DFT results

r2SCAN gives rhombohedral SrPt3Al9 [R32] a bulk modulus of 113 GPa. r2SCAN predicts that tetragonal La14YSc [P4/mmm] has a bulk modulus of 25 GPa. r2SCAN predicts that monoclinic Ca2CuGe [P2_1/m] has a bulk modulus of 42 GPa. r2SCAN gives Hf2InC MAX phase [P63/mmc] a bulk modulus of 139 GPa.